First-principles data

aqueous-phase [Mn(C₂H₅NO₂)(OH)(H₂O)₄]2+ (octahedral, quintet, ligand bound by 1 carboxyl O, protonated at amine N; ligand, in any protonation state: glycinate) was studied in ωB97M-V/SMD//B3LYP-D4 with no outer waters, where its intrinsic atomic orbital charge on Mn equals 1.70 e, its intrinsic atomic orbital charge on the glycinate ligand equals 0.35 e, its mean intrinsic atomic orbital charge per water ligand equals 0.11 e, its intrinsic atomic orbital charge on the hydroxide ligand equals -0.47 e, its intrinsic atomic orbital charge on the most positive H equals 0.443 e and its spin population on Mn equals 3.87.
The reaction Si2H6(g) → SiH3* + SiH3* (dissociative adsorption; SiH3 goes to the Ga atom and SiH3 to the As atom) at two top atoms that face each other across a trough (bare Ga and bare As) on clean GaAs(110) (1.35 nm² cell) was studied in transition-state theory on HSE06-D3(BJ)//r2SCAN+rVV10 (remark: r2SCAN+rVV10 missed its lab check on barriers), where its log10 of the rate of crossing the barrier in s⁻¹ (from the gas at 1 Torr, per free site, 400 °C) equals -4.2, its log10 of the rate of crossing the barrier in s⁻¹ (from the gas at 1 Torr, per free site, 550 °C) equals -3.2, its log10 of the rate of crossing the barrier in s⁻¹ (from the gas at 1 Torr, per free site, 700 °C) equals -2.4, its log10 of the rate constant of crossing the barrier in s⁻¹ (from the adsorbed state, 400 °C) equals 0.8, its log10 of the rate constant of crossing the barrier in s⁻¹ (from the adsorbed state, 550 °C) equals 2.8 and its log10 of the rate constant of crossing the barrier in s⁻¹ (from the adsorbed state, 700 °C) equals 4.3.
Within rev-vdW-DF2, SiH3SiH2SiH2 adsorbed on Si-terminated PtSi(011) (axes b < a < c) precovered with 3.8 CH3 per nm² (1.58 nm² cell) is found to have a net Bader charge on the adsorbate of 0.01 e, a work function change on adsorption of 0.12 eV and a highest harmonic wavenumber of the adsorbate of 2162 cm-1.
Within optB88-vdW//rev-vdW-DF2, the reaction Cu(hfac)(cod)* → Cu(hfac)* + cod* on Al-terminated θ-CuAl2(001) precovered with 15.9 Al per nm² (1.83 nm² cell, cod: 1,5-cyclooctadiene, hfac: hexafluoroacetylacetonate) (remark: the same calculation in rev-vdW-DF2 missed its lab check on clean surfaces' barriers; the saddle has no imaginary mode on a rigid slab; the surface itself rearranges; it binds differently on the clean surface) is found to have an energy of the transition state less that on the clean surface, both relative to the gas of -0.01 eV.
Within r2SCAN meta-GGA, a Bi dopant on an As site in AlGa₇As₈ in F4̄3m (ordered alloy, 16e, Ga×4 at 2.46 Å on average) is found to have a Bader charge of the Bi atom (defect charge 0) of -0.38 e.
Within LAK ΔSCF on r2SCAN geometries, an O atom (neighbours Ga at 1.88 Å (which has 4 O), In at 2.09 Å (6 O), In at 2.28 Å (5 O)) in amorphous 3:2:1 indium-gallium-zinc oxide (sample 5, generated by quenching, no defect introduced) (remark: not checked against measurements; a learned potential made the glass) is found to have a core-level O 1s binding-energy shift (relative to its element's mean in the defect-free film) of -0.08 eV.
Within HSE06 + transition-state theory with r2SCAN prefactors, interstitial N₂ in an amorphous In–Ga–Zn oxide with atomic ratio In:Ga:Zn = 5:1:3 (mean of void-adjacent sites) (remark: a learned potential made the glass; not checked against measurements; a lower hop is often missed; one hop doesn't show how mobile it is) is found to have a log10 of the lowest-barrier hop's rate per second (charge 0, N2 moves to another place, at 100 °C) of -6.8, a log10 of the lowest-barrier hop's rate per second (charge 0, N2 moves to another place, at 250 °C) of -1.3 and a log10 of the lowest-barrier hop's rate per second (charge 0, N2 moves to another place, at 400 °C) of 1.7.
Within DFT (PBEsol), Ca at an interstitial site in hexagonal lanthanum oxide (most stable configuration on the diffusion path) (remark: not checked against measurements) is found to have a lowest principal value of the elastic dipole (positive if it expands the crystal) (charge +2, Fermi level at the valence band top) of 9.3 eV, a middle principal value of the elastic dipole (positive if it expands the crystal) (charge +2, Fermi level at the valence band top) of 10.6 eV and a highest principal value of the elastic dipole (positive if it expands the crystal) (charge +2, Fermi level at the valence band top) of 10.6 eV.